Q: What does r2SCAN give for Se substituting for P in K2AuP [Cmcm] (1 in 8) (remark: doubtful)?
A: The net spin moment of the cell is 0.123 μB and the largest spin moment on one atom is 0.005 μB.

Task: estimate the PBEsol result for germanium at the tungsten position (Ge_W) in scheelite-type BaO₄W [I4₁/a] (25% Ge-doped).
Answer: net spin moment of the cell 2 μB and largest spin moment on one atom 0.423 μB